Calculated properties

## the gas-phase protolysis Ir(OH)3F3 + H2O → Ir(OH)4F2 + HF
transition-state theory with Eckart tunneling on r2SCAN-D4//ωB97X-D3(BJ) results
remark: the same calculation in ωB97M-V missed its lab check on rates; strong spin-orbit coupling is left out
log10 of the rate constant in cm³ molecule⁻¹ s⁻¹ (100 °C, high-pressure limit): -35.6
log10 of the rate constant in cm³ molecule⁻¹ s⁻¹ (200 °C, high-pressure limit): -30.8
log10 of the rate constant in cm³ molecule⁻¹ s⁻¹ (300 °C, high-pressure limit): -27.7
log10 of the rate constant in cm³ molecule⁻¹ s⁻¹ (400 °C, high-pressure limit): -25.5

## gas-phase proton-transfer reaction Ti(CH₃O)Cl₃ + CH₃OH → Ti(CH₃O)₂Cl₂ + HCl
transition-state theory with Eckart tunneling on PBE0-D3(BJ)//ωB97X-D3(BJ) results
remark: the same calculation in ωB97M-V missed its lab check on rates
log10 of the rate constant in cm³ molecule⁻¹ s⁻¹ (100 °C, high-pressure limit): -16.5
log10 of the rate constant in cm³ molecule⁻¹ s⁻¹ (200 °C, high-pressure limit): -16.0
log10 of the rate constant in cm³ molecule⁻¹ s⁻¹ (300 °C, high-pressure limit): -15.6
log10 of the rate constant in cm³ molecule⁻¹ s⁻¹ (400 °C, high-pressure limit): -15.4